Calculated properties

LDA on r2SCAN+rVV10 geometries predicts that wurtzite AlN with Zr replacing Al at the 180° domain wall on (21-30) (IDB* structure, kink-kink separation 2.5 cells, kink-mediated wall motion using the existing kinks, defect charge state q = +1, areal density 1/(82 Å²) on the wall) (remark: not checked against measurements) has a barrier for the same area of wall without the defect of 0.976 eV.
r2SCAN on r2SCAN+rVV10 geometries predicts that aluminum replacing hafnium paired with a vacancy of oxygen at the 180-degree domain wall on (010) in polar orthorhombic (Pca21) Hf0.5Zr0.5O2 (wall migration path with O inside its original cation tetrahedron, cation layers stacked alternately along c, same tetragonal pattern and aligned polar layers across the wall, defect (q = +1) on nonpolar parent sites (0, 0, 0) and (0.25, -0.25, 0.25), O site of coordination number 3, one defect for every 53 Å² of wall) (remark: not checked against measurements) has a barrier for the same area of wall without the defect of 0.158 eV.
r2SCAN on r2SCAN+rVV10 geometries gives N-doped 180° (100) domain wall (N on the O site) in the polar orthorhombic Pca2_1 phase of HfO2 (DW type: tetragonal pattern conserved with no polar-layer offset, charge: -1, defect position in nonpolar parent cell: (0.25, 0.75, 0.25), site: 3-fold O, DW area per defect: 51 Å², DW motion: O stays in its cation tetrahedron) (remark: not checked against measurements; depends on the cell's width) a barrier for the same area of wall without the defect of 0.321 eV.
r2SCAN on r2SCAN+rVV10 geometries predicts that V_O at the 180° domain wall parallel to (010) in the polar orthorhombic Pca2₁ phase of HfO2 (sign-flipped tetragonal distortion, zero polar-layer shift, Pbca-like at the wall, q = +2, defect at x = 0.25, y = 0.75, z = 0.25 of the nonpolar parent cell, 3-fold O site, areal density 1/(53 Å²) on the wall, wall migration with oxygen passing through the plane of cations) (remark: not checked against measurements) has a barrier for the same area of wall without the defect of 0.856 eV.
LDA on r2SCAN+rVV10 geometries gives Al in place of Zr paired with a vacancy of O at the 180° domain wall on (010) in polar orthorhombic (Pca21) ZrO2 (with the tetragonal pattern kept and the polar layers in register, charge +1, defect at (0, 0, 0) and (-0.25, -0.25, 0.25) of the non-polar parent's cell, 3-fold O site, one defect per 54 Å² of wall, wall moving with oxygen staying in its cation tetrahedron) (remark: not checked against measurements) a barrier for the same area of wall without the defect of 0.174 eV.
r2SCAN+rVV10 gives Gd-doped 180° (100) domain wall (Gd on the Hf site) in the polar orthorhombic Pca2_1 phase of HfO2 (with the tetragonal pattern reversed and the polar layers in register, charge -1, defect at (0, 0, 0) of the non-polar parent's cell, one defect per 51 Å² of wall, wall moving with oxygen crossing the cation plane) (remark: not checked against measurements) a barrier for the same area of wall without the defect of 0.097 eV.